* amorphous InGaZnO4, O atom (bonded to 2 In, 1 Ga and 1 Zn; 2.76 Å from the defect) at an O vacancy holding one H (charge +1; as H on metal; the missing O was bonded to 2 Ga and 1 Zn; nearest metals Ga at 1.8 Å, Zn at 2.0 Å, Ga at 2.8 Å, In at 2.9 Å and In at 3.4 Å): HSE06 on r2SCAN geometries (remark: such values missed their lab check; a learned potential made the glass; includes a lasting rearrangement of the glass; the sign means little, as η is near 1) quadrupole coupling C_Q of ¹⁷O -3.17 MHz